Simulation summary

EAM (force field) predicts that Ag₂Pb (Fm-3m) has a lowest optical phonon at the zone centre (negative if imaginary) of 84.00 cm⁻¹. MACE-MPA-0 (machine-learned potential) gives CuAl₃ (C2/m) a lowest optical phonon at the zone centre (negative if imaginary) of 77.57 cm⁻¹. GGA-PBE gives SrCaF₄ (R-3m) (+1.5% biaxial strain parallel to (0001)) a lowest optical phonon at the zone centre (negative if imaginary) of 114.0 cm⁻¹. PET-OMAD-S (machine-learned potential) gives CdHgSSe (P3m1) (-2% biaxial strain parallel to (0001)) a lowest optical phonon at the zone centre (negative if imaginary) of 23.61 cm⁻¹. PET-OMat-S (machine-learned potential) predicts that Ca₂TiCoO₆ (P4/mmm) has a lowest optical phonon at the zone centre (negative if imaginary) of -180.8 cm⁻¹. MACE-MPA-0 (machine-learned potential) gives LiInS2 (Pna21) a lowest optical phonon at the zone centre (negative if imaginary) of 55.44 cm⁻¹. SevenNet-l3i5 (machine-learned potential) gives Lu₂C₂O₇ (C2/m) a lowest optical phonon at the zone centre (negative if imaginary) of -178.2 cm⁻¹. GGA-PBEsol predicts that Ga₂Al₂As₃Sb (Pm) (fixed Ga₂Al₂P₃Sb cell) has a lowest optical phonon at the zone centre (negative if imaginary) of 46.03 cm⁻¹. PET-MAD-S 1.6 (machine-learned potential) predicts that GaAl₂N₃ (Immm) has a lowest optical phonon at the zone centre (negative if imaginary) of 195.1 cm⁻¹. PET-OMat-S (machine-learned potential) predicts that Sc₂ZnPb (P4/mmm) (+1.5% axial strain in the [100] direction) has a lowest optical phonon at the zone centre (negative if imaginary) of 78.86 cm⁻¹. r²SCAN gives Heusler MnNi₂Ge a lowest optical phonon at the zone centre (negative if imaginary) of 147.9 cm⁻¹. GGA-PBEsol predicts that GaAlAs₂ (P3m1) (fixed GaAlP₂ cell) has a lowest optical phonon at the zone centre (negative if imaginary) of 37.98 cm⁻¹. GGA-PBEsol predicts that Al2NP (R3m) has a lowest optical phonon at the zone centre (negative if imaginary) of 147.8 cm⁻¹. GGA-PBE predicts that alpha-FeSi₂ has a lowest optical phonon at the zone centre (negative if imaginary) of 221.9 cm⁻¹. MACE-MPA-0 (machine-learned potential) gives SnGeBi2Sb2S8 (P2) a lowest optical phonon at the zone centre (negative if imaginary) of -163.9 cm⁻¹. PET-OMat-S (machine-learned potential) predicts that Pt₇Au (Fm-3m) has a lowest optical phonon at the zone centre (negative if imaginary) of 73.93 cm⁻¹. r2SCAN+rVV10 gives InScAsCl (R3m) (at 2 GPa) a lowest optical phonon at the zone centre (negative if imaginary) of 43.38 cm⁻¹. PET-OMat-S (machine-learned potential) predicts that rocksalt NbC (Fm-3m) (+1.5% biaxial strain parallel to (001)) has a lowest optical phonon at the zone centre (negative if imaginary) of 431.8 cm⁻¹. GGA-PBEsol gives Ga₂PAs (P3m1) (shear strain of +3% between the [11-20] and [1-100] directions) a lowest optical phonon at the zone centre (negative if imaginary) of 62.64 cm⁻¹. GGA-PBEsol predicts that Ba₂TiRuO₆ (Fm-3m) has a lowest optical phonon at the zone centre (negative if imaginary) of 128.3 cm⁻¹. GFN1-xTB (tight binding) gives 2H-WSe₂ (+1.6% axial strain in the [1-100] direction) a lowest optical phonon at the zone centre (negative if imaginary) of 22.63 cm⁻¹. GGA-PBE predicts that fcc LaH₃ (+1% [110] uniaxial strain, lateral dimensions fixed) (remark: doubtful) has a lowest optical phonon at the zone centre (negative if imaginary) of 215.1 cm⁻¹. PET-OMat-S+D3(BJ) (machine-learned potential) predicts that an atomically thin sheet of GaS has a lowest optical phonon at the zone centre (negative if imaginary) of 64.86 cm⁻¹. PBE+D3(BJ) predicts that SbScSe₂Te (R3m) has a lowest optical phonon at the zone centre (negative if imaginary) of 51.84 cm⁻¹.